DFT results

## C₁₂H₁₇AlK₄O₁₈ [P-1]
r2SCAN+rVV10 results
n(K 3p) per atom summed over filled states: 6.0
centre of gravity of the occupied K 3p states with respect to the top of the valence band: -11.33 eV
n(Al 3p) per atom summed over filled states: 0.8
centre of gravity of the occupied Al 3p states with respect to the top of the valence band: -5.86 eV
n(H 1s) per atom summed over filled states: 0.5
centre of gravity of the occupied H 1s states with respect to the top of the valence band: -5.71 eV

## Ti₈CuSb₂ [C2/m]
r²SCAN results
n(Sb 5p) per atom summed over filled states: 3.8
DOS-weighted average of E − EF over occupied Sb 5p states: -4.14 eV

## TiFeNiSn [F-43m]
r²SCAN results
n(Sn 5s) per atom summed over filled states: 1.4
DOS-weighted average of E − EF over occupied Sn 5s states: -8.93 eV
n(Sn 5p) per atom summed over filled states: 3.3
DOS-weighted average of E − EF over occupied Sn 5p states: -4.09 eV

## C₁₁H₂₁NO₄ [P2₁]
r2SCAN+rVV10 results
n(C 2p) per atom summed over filled states: 2.8
centre of gravity of the occupied C 2p states with respect to the top of the valence band: -4.64 eV
n(H 1s) per atom summed over filled states: 0.7
centre of gravity of the occupied H 1s states with respect to the top of the valence band: -4.66 eV
n(O 2p) per atom summed over filled states: 4.7
centre of gravity of the occupied O 2p states with respect to the top of the valence band: -3.54 eV

## Mn₃IrSi [P2₁3]
r²SCAN results
n(Mn 3d) per atom summed over filled states: 5.6
DOS-weighted average of E − EF over occupied Mn 3d states: -3.20 eV
n(Ir 5d) per atom summed over filled states: 8.2
DOS-weighted average of E − EF over occupied Ir 5d states: -3.85 eV
n(Si 3p) per atom summed over filled states: 3.3
DOS-weighted average of E − EF over occupied Si 3p states: -4.73 eV

## La3RhZn [C2/m]
r²SCAN results
n(Zn 3d) per atom summed over filled states: 9.9
DOS-weighted average of E − EF over occupied Zn 3d states: -7.02 eV

## Rb₃TlIn₂O₆ [C2/m]
r²SCAN results
n(In 5s) per atom summed over filled states: 0.6
centre of gravity of the occupied In 5s states with respect to the top of the valence band: -3.99 eV
n(In 5p) per atom summed over filled states: 0.8
centre of gravity of the occupied In 5p states with respect to the top of the valence band: -2.27 eV
n(O 2p) per atom summed over filled states: 5.0
centre of gravity of the occupied O 2p states with respect to the top of the valence band: -1.39 eV

## Ag5Zn [P4/mmm]
r²SCAN results
n(Ag 4d) per atom summed over filled states: 9.9
DOS-weighted average of E − EF over occupied Ag 4d states: -4.91 eV
n(Zn 3d) per atom summed over filled states: 10
DOS-weighted average of E − EF over occupied Zn 3d states: -7.83 eV

## AsP₂O₇ [P1]
r²SCAN results
n(As 4s) per atom summed over filled states: 1.2
centre of gravity of the occupied As 4s states with respect to the top of the valence band: -8.71 eV
n(As 4p) per atom summed over filled states: 1.4
centre of gravity of the occupied As 4p states with respect to the top of the valence band: -7.00 eV
n(P 3p) per atom summed over filled states: 1.1
centre of gravity of the occupied P 3p states with respect to the top of the valence band: -6.49 eV

## La₃FeGa₃Ge₂ [P-62m]
r²SCAN results
n(Ga 4s) per atom summed over filled states: 1.2
DOS-weighted average of E − EF over occupied Ga 4s states: -6.17 eV
n(Ga 4p) per atom summed over filled states: 2.0
DOS-weighted average of E − EF over occupied Ga 4p states: -2.76 eV
n(Ge 4s) per atom summed over filled states: 1.3
DOS-weighted average of E − EF over occupied Ge 4s states: -8.11 eV

## YScRh [Pnma]
r²SCAN results
n(Y 4d) per atom summed over filled states: 2.0
DOS-weighted average of E − EF over occupied Y 4d states: -1.96 eV
n(Sc 3d) per atom summed over filled states: 1.8
DOS-weighted average of E − EF over occupied Sc 3d states: -1.95 eV
n(Rh 4d) per atom summed over filled states: 8.4
DOS-weighted average of E − EF over occupied Rh 4d states: -2.73 eV

## BaPuF5 [P4/mmm]
r2SCAN+U results
n(F 2p) per atom summed over filled states: 5.6
centre of gravity of the occupied F 2p states with respect to the top of the valence band: -5.19 eV

## orthorhombic langbeinite-type K₂Co₂(SO₄)₃
r2SCAN+U results
n(O 2p) per atom summed over filled states: 5.0
centre of gravity of the occupied O 2p states with respect to the top of the valence band: -3.54 eV

## Y₃RhGe₃ [C2/m]
r²SCAN results
n(Ge 4p) per atom summed over filled states: 3.0
DOS-weighted average of E − EF over occupied Ge 4p states: -2.76 eV

## CaYCo₄P₄ [P4/mmm]
r²SCAN results
n(Y 4d) per atom summed over filled states: 2.3
n(Co 3d) per atom summed over filled states: 8.0
DOS-weighted average of E − EF over occupied Co 3d states: -2.26 eV
n(P 3p) per atom summed over filled states: 3.8
DOS-weighted average of E − EF over occupied P 3p states: -5.02 eV

## Cu₃CrTe₃S [R3m]
r²SCAN results
n(Te 5p) per atom summed over filled states: 4.5
DOS-weighted average of E − EF over occupied Te 5p states: -2.96 eV
n(S 3p) per atom summed over filled states: 4.7
DOS-weighted average of E − EF over occupied S 3p states: -4.05 eV